Calculated properties

When BHBr2* → BBr2* + H* on Mo(111) is calculated with r²SCAN+rVV10//rev-vdW-DF2 (remark: not checked against measurements), the reaction energy relative to isolated adsorbed species, without coadsorbate interactions is 0.41 eV.

We ran r²SCAN+rVV10//rev-vdW-DF2 on CH3F* → CH3* + F* on Rh(100) (remark: not checked against measurements) and found that its reaction energy relative to isolated adsorbed species, without coadsorbate interactions is -1.01 eV.